First-principles data

At the DFT-r2SCAN level, Tb2BiO2 in I4/mmm shows a reflectance at 450 nm of 16 %, a reflectance at 550 nm of 39 %, a reflectance at 633 nm of 64 % and a reflectance at 650 nm of 65 %.

At the DFT-r2SCAN level, Sr<sub>2</sub>Zn<sub>2</sub>Al in Immm shows a reflectance at 450 nm of 53 %, a reflectance at 550 nm of 64 %, a reflectance at 633 nm of 63 % and a reflectance at 650 nm of 62 %.